Computed values

When a (0001)-oriented Hf2InC MAX phase surface is calculated with RPBE (remark: on the Hf side of (0001), next to Hf), the ΔE‡(N2* dissociation, RPBE) is 0.85 eV and the DFT-RPBE energy of side-by-side N2 dissociation products is -2.01 eV.
We ran RPBE on the (10-11) surface of Hf4N3 (R3m) (remark: on the first side of (10−11), next to Hf) and found that its ΔE‡(N2* dissociation, RPBE) is 0.46 eV, its ETS for N2 dissociation in RPBE is -2.65 eV and its DFT-RPBE energy of side-by-side N2 dissociation products is -5.66 eV.
When a (11-23)-oriented Hf3O surface (No. 167) is calculated with RPBE (remark: on (11−23), next to Hf), the ΔE‡(N2* dissociation, RPBE) is 0.37 eV.
When the (02-21) surface of Zr2NiAl3 (R-3m) is calculated with RPBE (remark: on (02−21), next to Al and Zr), the ΔE‡(N2* dissociation, RPBE) is 0.79 eV and the DFT-RPBE energy of side-by-side N2 dissociation products is -1.73 eV.